Calculated properties

crystal  symmetry  case  method  remark  result
Ca2NBr (calcium nitride bromide)  R-3m  -  GGA-PBEsol  -  elastic constant C44 33.11 GPa; highest phonon frequency at q = 0 for the cell used in the calculation 450.8 1/cm; isotropic Poisson ratio (VRH) 0.234; speed of sound (longitudinal, polycrystalline) 5.578 km s⁻¹; S-wave velocity of the polycrystalline material 3.285 km s⁻¹; Debye temperature from elastic constants 400.1 K
Hg2Mn3S2Te3  R3m  at the lattice parameters of Hg2Zn3S2Te3  GGA-PBEsol  -  DOS near E_F (about ±0.2 eV) 0.371 states/eV per atom; DOS spin polarization near E_F -46.86 %; maximum spin magnetic moment on a single atom 4.304 Bohr magnetons
LaPdCuZn  R3m  -1.2% isotropic strain within the (11-20) plane  HISS  -  computed electronic band gap 0.00 eV
MgMo2Se4  Fd-3m  -  r²SCAN  not the ground state  computed electronic band gap 0.44 eV